Formula & Symmetry & Case & Method & Transverse sound velocity v$_t$ of the polycrystalline aggregate [km s⁻¹] & Debye temperature (elastic) [K] \\
\hline
HfZrN2 & C2/m & C2/m order & SevenNet-l3i5 (machine-learned potential) & 3.440 & 499.8 \\
Cd$_2$SeTe & No. 115 & - & DFT (PBEsol) & 1.590 & 169.3 \\
Sn$_2$GeSiO$_8$ & No. 35 & - & DFT (PBEsol) & 4.319 & 657.5 \\
In2GaP3 & Imm2 & - & DFT (LDA) & 2.891 & 337.3 \\
SnGe & No. 186 & - & WC & 2.321 & 249.6 \\
GeSi$_7$ & No. 25 & - & DFT (LDA) & 4.804 & 584.7 \\
Al$_5$P$_3$As$_2$ & No. 119 & - & DFT (PBE) & 3.924 & 464.0 \\
CdZnTe2 & R3m & - & DFT (PBEsol) & 1.770 & 188.5 \\